Sr2ZnSi3 in Imm2 (spin-orbit: if heavy) was studied in linear response in r²SCAN, where its electron-phonon coupling λ equals 0.54.
Within linear response in PBEsol, BaCa6Mg6 intermetallic in No. 71 is found to have an electron-phonon coupling λ of 0.34.
Within linear response in PBEsol, scandium titanium nitride (Sc4TiN5) in No. 87 is found to have an electron-phonon coupling λ of 0.30.
PrPdAl intermetallic in No. 189 was studied in linear response in PBEsol, where its electron-phonon coupling λ equals 0.50.
nickel iridium silicide (NiIrSi) in No. 216 was studied in linear response in r²SCAN, where its electron-phonon coupling λ equals 0.18.
Ti2Mo2C3 in C2/m was studied in linear response in PBEsol, where its electron-phonon coupling λ equals 0.30.
Within linear response in r²SCAN, SrCaZn2 in Pmc21 is found to have an electron-phonon coupling λ of 0.41.
Within linear response in r²SCAN, HoRu2Si2 in I4/mmm is found to have an electron-phonon coupling λ of 0.30.